PBEsol predicts that the band of the rock of CH3 bonded to C (mixed with the C-C stretch of CH3 bonded to C; rock of CH3 bonded to N; the 4th highest in wavenumber of 4 such; 2 modes per cell) at the reacting site after the step Si-H* + Hf(NEtMe)4 → Si-Hf(NEtMe)3* + HNEtMe on H-terminated Si(100)-(2×1) (one H per dimer atom) (cell area 1.2 nm²) (remark: the product may have lower forms) has a harmonic wavenumber (intensity-weighted mean) of 883 cm-1.